Simulation summary

Crystal	Case	Method	Remark	E_seg relative to a substitutional site in bulk Mo (negative if bound) [eV]
Si at the Σ17 (530)[001] symmetric tilt grain boundary in bcc Mo	most stable interstitial site, one solute atom per 0.87 nm²	r2SCAN meta-GGA	this method missed its lab check	-0.43